Computed values

(11-21) twin boundary of WC-structure TaN doped with Al on an interstitial site, optimal segregation site, A = 0.66 nm² per solute atom
functional: DFT (r2SCAN)
distance from the Al solute to the nearest N atom: 1.80 Å
Bader charge of solute Al: 1.75 e
local magnetic moment of the Al solute from Hirshfeld analysis: 0.00 μB
Voronoi volume of the Al solute: 12.2 Å^3